RPBE//rev-vdW-DF2 predicts that the reaction SiH3CH3* → SiH2CH3* + H* on Si-terminated Mo3Si(110) precovered with 3.7 PF3 per nm² (1.35 nm² cell) (remark: not checked against measurements; the layer rearranges into a higher form than its reference, and a lower one may exist) has a ΔrE for separately adsorbed species of -0.02 eV.